Simulation summary

According to GGA-PBE, a sheet of HfPtSe3Te (remark: doubtful) has a density of states within about 0.2 eV of the Fermi level of 0.152 states/eV per atom.